Computed values

substitutional tin on an titanium site in a-TiSi (averaged over the different sites) was studied in RPBE on r2SCAN geometries (remark: not checked against measurements; a learned potential made the glass; other atoms move most in some hops; some hops end in hardly any well; some hops differ from the host atom's; sites were chosen for an easy hop of the host's atom), where its vacancy-mechanism activation energy referenced to Ti self-diffusion, ΔE_m − E_b with E_b positive for attraction equals -0.51 eV.